LDA on r2SCAN geometries gives slip by 1/2[1-10] on (110) in CdTe in F-43m (remark: not checked against measurements) a γ_usf, relaxed parallel as well as perpendicular to the slip plane of 558 mJ/m².
LDA on r2SCAN geometries gives slip by 1/3[2-1-10] on (0001) in BN in P63mc (in the shuffle set) (remark: not checked against measurements) a γ_usf, relaxed parallel as well as perpendicular to the slip plane of 7027 mJ/m².
LDA on r2SCAN geometries predicts that the γ-line for a rigid shift of 1/2[110] on the (001) plane of zinc telluride (ZnTe) in F-43m, no. 216 (cut between adjacent atomic planes with a spacing of 1.53 Å) (remark: not checked against measurements) has a γ_us (normal relaxation only) of 1465 mJ/m².
HSE06 on r2SCAN geometries predicts that slip by 1/2[1-10] on (111) in InAs in F-43m (in the shuffle set, with 2×10²⁰ free holes per cm³) (remark: not checked against measurements; the cell has little or no gap) has a γ_us (normal relaxation only) of 901 mJ/m².
PBEsol on r2SCAN geometries gives shear displacement by [001] across the (110) plane in intermetallic NiGa in Pm-3m, no. 221 (remark: not checked against measurements) a γ_us (normal relaxation only) of 745 mJ/m².
HSE06 on r2SCAN geometries predicts that slip by 1/6[11-2] on (111) in Ge in Fd-3m (in the glide set, with 10×10²⁰ free electrons per cm³) (remark: not checked against measurements; the cell has little or no gap) has a γ_us (normal relaxation only) of 1745 mJ/m² and a generalized stacking fault energy (GSFE) at the end of the slip path, relaxed only normal to the fault plane of 55.9 mJ/m².
r2SCAN predicts that the γ-line for a rigid shift of 1/6[11-2] on the (111) plane of gallium phosphide (GaP) in F-43m, no. 216 (glide set, on the plane adjacent to a pre-existing intrinsic stacking fault, as in twinning) (remark: not checked against measurements) has an unstable stacking energy measured from the perfect lattice, with relaxation only perpendicular to the slip plane of 1461 mJ/m², a fraction of the full slip at which the generalized stacking fault energy peaks, relaxed only along the normal of 0.5, a τ_max (relaxed only along the normal) of 21.04 GPa and a γ at the end point of the slip curve, zero at the perfect crystal, atoms relaxed only perpendicular to the slip plane of 42.2 mJ/m².
r2SCAN predicts that shear displacement by [001] across the (010) plane in nickel germanide (NiGe) in Pnma, no. 62 (slip between adjacent atomic layers 1.72 Å apart, cell setting with b < a < c) (remark: not checked against measurements) has a γ_us (normal relaxation only) of 1672 mJ/m², a fraction of the full slip at which the generalized stacking fault energy peaks, relaxed only along the normal of 0.4 and a τ_max (relaxed only along the normal) of 16.39 GPa.
r2SCAN gives the γ-line for a rigid shift of 1/3[-12-10] on the (10-11) plane of scandium (Sc) in P63/mmc, no. 194 (remark: not checked against measurements) a γ_usf, relaxed parallel as well as perpendicular to the slip plane of 529 mJ/m² and a fraction of the full slip at which the generalized stacking fault energy peaks, also relaxed laterally of 0.5.
HSE06 on r2SCAN geometries predicts that the γ-line for a rigid shift of 1/3[01-1-1] on the (01-12) plane of gallium oxide (Ga2O3) in R-3c, no. 167 (cut between adjacent atomic planes with a spacing of 1.43 Å) (remark: not checked against measurements) has a γ_us (normal relaxation only) of 3496 mJ/m².
RPBE on r2SCAN geometries gives the γ-line for a rigid shift of 1/3[-1-123] on the (11-22) plane of beryllium (Be) in P63/mmc, no. 194 (remark: not checked against measurements) a γ_us (normal relaxation only) of 1866 mJ/m².
PBEsol on r2SCAN geometries predicts that slip by 1/3[-12-10] on (10-10) in Ti in P63/mmc (under 3% compressive strain along the plane's normal, counting the work against that constant stress) (remark: not checked against measurements) has a γ_usf, relaxed parallel as well as perpendicular to the slip plane of 355 mJ/m².
RPBE on r2SCAN geometries predicts that slip by 1/2[1-10] on (111) in TiN in Fm-3m (remark: not checked against measurements) has a γ_usf, relaxed parallel as well as perpendicular to the slip plane of 1441 mJ/m².
RPBE on r2SCAN geometries gives slip by 1/2[11-1] on (112) in Ta in Im-3m (remark: not checked against measurements) a γ_us (normal relaxation only) of 810 mJ/m².
r2SCAN gives slip by 1/2[1-10] on (111) in InP in F-43m (in the shuffle set, with 2×10²⁰ free electrons per cm³) (remark: not checked against measurements) a γ_us (normal relaxation only) of 978 mJ/m², a fraction of the full slip at which the generalized stacking fault energy peaks, relaxed only along the normal of 0.5 and a τ_max (relaxed only along the normal) of 7.80 GPa.
RPBE on r2SCAN geometries gives shear displacement by [100] across the (010) plane in niobium phosphide (NbP) in I41md, no. 109 (cut between adjacent atomic planes with a spacing of 1.67 Å) (remark: not checked against measurements) a γ_usf, relaxed parallel as well as perpendicular to the slip plane of 2036 mJ/m².
PBEsol on r2SCAN geometries gives the γ-line for a rigid shift of 1/2[11-1] on the (112) plane of titanium trialuminide (TiAl3) in I4/mmm, no. 139 (cut between adjacent atomic planes with a spacing of 2.29 Å) (remark: not checked against measurements) a γ_us (normal relaxation only) of 1518 mJ/m².
LDA on r2SCAN geometries predicts that the γ-line for a rigid shift of 1/2[1-10] on the (111) plane of gallium arsenide (GaAs) in F-43m, no. 216 (shuffle-type slip, interplanar direction extended by 3%, energy counted with the work against the fixed normal stress) (remark: not checked against measurements) has a γ_usf, relaxed parallel as well as perpendicular to the slip plane of 1110 mJ/m².
PBEsol on r2SCAN geometries gives the γ-line for a rigid shift of 1/2[1-10] on the (111) plane of scandium nitride (ScN) in Fm-3m, no. 225 (remark: not checked against measurements) a γ_us (normal relaxation only) of 2778 mJ/m².
r2SCAN gives the γ-line for a rigid shift of 1/3[-12-10] on the (10-10) plane of gallium nitride (GaN) in P63mc, no. 186 (short-spacing cut, adjacent atomic layers separated by 0.92 Å) (remark: not checked against measurements) a γ_usf, relaxed parallel as well as perpendicular to the slip plane of 2734 mJ/m² and a fraction of the full slip at which the generalized stacking fault energy peaks, also relaxed laterally of 0.5.
PBEsol on r2SCAN geometries gives slip by 1/2[1-11] on (110) in RhAl in Pm-3m (under 3% compressive strain along the plane's normal, counting the work against that constant stress) (remark: not checked against measurements; the energy rises all the way to the end) a γ_us (normal relaxation only) of 1634 mJ/m².
RPBE on r2SCAN geometries gives the γ-line for a rigid shift of 1/2[1-10] on the (111) plane of titanium aluminide (TiAl) in P4/mmm, no. 123 (2% in-plane biaxial tension (strain)) (remark: not checked against measurements; the true top may lie between two points) a γ_usf, relaxed parallel as well as perpendicular to the slip plane of 467 mJ/m².
PBEsol on r2SCAN geometries predicts that slip by [001] on (110) in RuAl in Pm-3m (under 2% tensile biaxial strain in the plane) (remark: not checked against measurements) has a γ_us (normal relaxation only) of 1276 mJ/m².
LDA on r2SCAN geometries gives slip by 1/3[-12-10] on (10-10) in Cd in P63/mmc (remark: not checked against measurements) a γ_us (normal relaxation only) of 430 mJ/m².